First-principles data

rev-vdW-DF2 gives the reaction ScBr3* + SiH3* → ScBr2* + SiH3Br* on Sc/Si-terminated ScSi(010) (axes c < a < b) (remark: this method missed its lab check; no saddle, and the path may rise further) a top of the proposed energy profile, referenced to the individually adsorbed reactants of 2.00 eV.